At the r2SCAN+rVV10 level, the reaction Si3H8(g) + H* → SiH3* + Si2H6(g) (exchange with a surface group; the molecule's Si atom gives one of its own H atoms to the leaving group, and takes the surface's) at a surface Si atom that is rebonded to a step on hydrogen-covered silicon (001)-2×1 surface containing rebonded SB steps (4.73 nm² cell) shows a lower bound on the magnitude of the imaginary frequency at the transition state of 73 1/cm.
According to r2SCAN+rVV10, the etch step (*O)Si(CH3)3 + HCl(g) + H2O(g) → (*O)SiCl(CH3)2 + CH4(g) + H2O(g) (HCl replacing CH3, with H2O as the proton's relay) on α-cristobalite SiO2(101) with 2.4 OSiMe3 and 2.4 OH per nm² (1.63 nm² cell) has a ν_imag of the transition state (lower bound) of 578 1/cm.